| Formula | System | Theory | Remark | Result |
|---|---|---|---|---|
| hydroxylated α-Al2O3(0001), with 15.3 bridging OH per nm² | C atom (in C8H10O2Ru; bonded to 3 C and Ru; one of 2 alike) of the adsorbed product of the step Ru(dmbd)(CO)3 → Ru(dmbd)(CO)2* + CO (dmbd = 2,3-dimethylbutadiene), coverage 0.73 per nm² | HSE06 ΔSCF on r2SCAN+rVV10 geometries | its lab check passed, but had no case like this; the product may have lower forms | C 1s core-electron binding energy (CEBE) from the adsorbate-free substrate's vacuum level on a scale anchored to one measured line 289.92 eV |
| Ru(0001)-(2×2) with 0.25 ML of O in hcp sites | C atom (bonded to 3 H and Pt; one of 2 alike) of intact adsorbed Pt(MeCp)Me3, adsorbed at an areal density of 0.99/nm² | PBEsol ΔSCF on r2SCAN+rVV10 geometries | its lab check passed, but had no case like this; partly dissociated, with a bond stretched by over 18% | BE(C 1s) relative to the Fermi edge with single-line experimental calibration 283.97 eV |
| a-SiO₂ (4.1 Si-CH₃/nm²) | C atom (in CH3; bonded to 3 H, and to Si of the surface) of reacted GaMe3 (split into C2H6Ga (on O) and CH3 (on Si)), adsorbed at an areal density of 0.69/nm² | r2SCAN ΔSCF on r2SCAN+rVV10 geometries | its lab check passed, but had no case like this; one small patch, and a learned potential made the glass; other products may be lower | C 1s core-electron binding energy (CEBE) from the adsorbate-free substrate's vacuum level on a scale anchored to one measured line 289.28 eV |
| (0001) face of hexagonal-phase La₂O₃ after hydroxylation, with OH at an areal density of 10.0 nm⁻² | C atom (in C6H16HfN2; bonded to 2 H, N and C; one of 2 alike) of the adsorbed product of the step O-H* + O-Hf(NEtMe)3* → (O)2Hf(NEtMe)2* + HNEtMe (earlier: Hf(NEtMe)4 binds at O-H and loses NEtMe as HNEtMe), adsorbed at an areal density of 0.83/nm² | r2SCAN ΔSCF on r2SCAN+rVV10 geometries | its lab check passed, but had no case like this; one of several forms of this termination; the surface is metastable, as it has a lower form; the product may have lower forms; a little less sure, as it converged slowly | C 1s core-electron binding energy (CEBE) from the adsorbate-free substrate's vacuum level on a scale anchored to one measured line 289.17 eV |
| clean RuAl(110) slab | C atom (in C4H4S; bonded to H, C and S, and to Al and Ru of the surface) of reacted thiophene (rearranged), adsorbed at an areal density of 1.00/nm² | RPBE ΔSCF on r2SCAN+rVV10 geometries | its lab check passed, but had no case like this; other products may be lower | BE(C 1s) relative to the Fermi edge with single-line experimental calibration 284.44 eV |
| hydroxylated (-111) face of monoclinic-phase HfO₂ bearing 2.3 terminal and 2.3 bridging OH groups per square nanometer | C atom (bonded to 3 H and C; one of 2 alike) of intact adsorbed iPrOH, adsorbed at an areal density of 0.76/nm² | r2SCAN ΔSCF on r2SCAN+rVV10 geometries | its lab check passed, but had no case like this | C 1s core-electron binding energy (CEBE) from the adsorbate-free substrate's vacuum level on a scale anchored to one measured line 290.19 eV |
| bare Si(100) p(2×2) surface with tilted dimers | C atom (bonded to O and Cr; one of 5 alike) of intact adsorbed Cr(CO)6, adsorbed at an areal density of 0.85/nm² | HSE06 ΔSCF on r2SCAN+rVV10 geometries | its lab check passed, but had no case like this; less sure, as electrons probably drifted into a level that the hole pulls down | C 1s core-electron binding energy (CEBE) from the adsorbate-free substrate's vacuum level on a scale anchored to one measured line 292.36 eV |
| Mo(110), with half a layer of O in threefold hollows (2×1) | C atom (bonded to 3 H and C) of intact adsorbed acetic acid, coverage 0.89 per nm² | r2SCAN ΔSCF on r2SCAN+rVV10 geometries | - | BE(C 1s) relative to the Fermi edge with single-line experimental calibration 285.90 eV |